r²SCAN run on SrPd4P2 (strontium palladium phosphide) (#136), (211) slab finished: surface energy = 1.0 J/m2
r²SCAN run on Ga5As3Se3 (#25), (130) slab finished: surface energy = 0.8 J/m2
r²SCAN run on Cd2ZnS3 (cadmium zinc sulfide) (#44), (130) slab finished: surface energy = 0.7 J/m2
r2SCAN+rVV10 run on Rb2GeP2 (#72), (110) slab finished: surface energy = 0.3 J/m2